DFT results

1. AlB2-type YSi2 (11-20) on top of monoclinic Ta2Se3 (10-1): r2SCAN+rVV10 work of separation 0.660 J/m², shortest distance across 2.71 Å, contact potential -0.816 eV
2. Fm-3m Au(111) on Ama2 Sr2GeSe4(010), fit 3: r2SCAN+rVV10 (remark: this method failed a lab check: work of separation) work of separation 0.688 J/m²
3. fcc Pt (110) on top of cubic Mo3Ge (110): r2SCAN+rVV10 work of separation 6.30 J/m², shortest distance across 2.55 Å, contact potential 1.45 eV
4. cubic SrPd2 (100) on top of orthorhombic Bi2TeO6 (010): r2SCAN+rVV10 (remark: this method failed a lab check: work of separation) work of separation 1.91 J/m²
5. monoclinic NbAs2 (10-1) on top of orthorhombic Ca3VN3 (010): r2SCAN+rVV10 (remark: this method failed a lab check: work of separation) work of separation 0.877 J/m²
6. tetragonal ZnF2 (100) on top of tetragonal CdZnTe2 (112) [zincblende (110)]: r2SCAN+rVV10 work of separation 0.503 J/m², shortest distance across 2.09 Å, interface dipole 0.784 eV
7. orthorhombic ScAlN2 (100) [wurtzite (11-20)] on top of spinel Mg2GeO4 (111): r2SCAN+rVV10 work of separation 3.12 J/m², shortest distance across 1.72 Å, interface dipole -1.45 eV
8. fcc Pt (100) on top of tetragonal Ba4Sb2O (001): r2SCAN+rVV10 (remark: this method failed a lab check: work of separation) work of separation 2.08 J/m²